Computed values

Crystal  System  Functional  Remark  Lattice constant a [Å]  Lattice constant b [Å]  Lattice constant c [Å]  Volume per formula unit [Å³]  Mean bond angle at the anions that join octahedra [degrees]
RP Ba3Zr2O7  (001) film at -2% biaxial strain, space group Ccce, the ideal Ruddlesden-Popper cell's axes a ≤ b  r2SCAN+rVV10  not checked against measurements  4.108  4.108  22.148  186.84  172.0